When MnCo7 (#229) is calculated with PBEsol+DMFT, the maximum dynamically screened moment of a d shell in the paramagnetic state is 3.170 μ_B and the highest instantaneous on-site magnetic moment of the d electrons is 3.419 μ_B.
We ran PBEsol+DMFT on MoMnAs (#129) (uniaxial strain ε = -1.5% along [100]) and found that its maximum dynamically screened moment of a d shell in the paramagnetic state is 2.979 μ_B and its highest instantaneous on-site magnetic moment of the d electrons is 3.277 μ_B.
When ZrCrSb (#62) is calculated with PBEsol+DMFT, the maximum dynamically screened moment of a d shell in the paramagnetic state is 3.567 μ_B and the highest instantaneous on-site magnetic moment of the d electrons is 3.811 μ_B.
When RhSi (#12) is calculated with PBEsol+DMFT, the maximum dynamically screened moment of a d shell in the paramagnetic state is 0.000 μ_B, the highest instantaneous on-site magnetic moment of the d electrons is 1.163 μ_B and the m*/m_band is 1.067.